Computed values

| formula | symmetry | method | result |
|---|---|---|---|
| HfSnO4 | R-3m | HSE06@PBE | calculated E_g (direct) 4.532 eV |
| In4Al3P3As4 | R3m | r2SCAN meta-GGA | directional harmonic mean hole mass ⟨1/m_h*⟩⁻¹ 0.227 m₀ |